Calculated properties

| formula | symmetry | system | theory | remark | result |
|---|---|---|---|---|---|
| Rb2AuCuSe2 | C2/m | -1% uniaxial strain along [001] | LDA | - | volume 31 Å³ per atom |
| LaRuGe2 | R-3m | same cell size and shape as LaNiGe2 | r2SCAN | - | mean distance to the nearest neighbour 2.613 Å; mean distance from the Ru site to its 6 nearest neighbours 2.468 Å |
| ordered Mg0.5Cd0.5PtIn | P-4m2 | (001) in-plane biaxial strain of +2% | HSE06 | - | density of states within about 0.2 eV of the Fermi level 0.381 states/eV per atom; mean in-plane stress, positive in tension 1.821 GPa |
| CdSn2I4Br2 | C2/m | - | LDA | doubtful: it includes the strain energy of another functional's geometry | energy of mixing from CdSn2I6 and CdSn2Br6 in the C2/m structure 6.366 meV/atom |